Calculated properties

cubic CdTe by r²SCAN+rVV10 -> decomposition energy for loss of solid cadmium 1.03 eV per Cd atom